Ca₂BaI₆ (P-31m) was studied in TASK, where its calculated Eg,dir^TASK − Eg,fund^TASK equals 0.04 eV. Within TASK, Gd₂O₂Te (I4/mmm) is found to have a calculated Eg,dir^TASK − Eg,fund^TASK of 0.30 eV.